Simulation summary

- bare Ge(100) surface with buckled (asymmetric) dimers ordered p(2×2), reaction ZnEt* → Zn* + Et* (further dissociation; following ZnEt2 → ZnEt* + Et*; the grafted Zn is bonded to one Ge of the surface), 1.28 nm² cell: r2SCAN+rVV10 transition-state interatomic distance of the C–Ge bond made in the reaction 2.31 Å, transition-state interatomic distance of the Zn–Ge bond made in the reaction 5.33 Å, transition-state interatomic distance of the Zn–C bond broken in the reaction 2.15 Å, lower bound on the imaginary frequency of the transition state 88 cm-1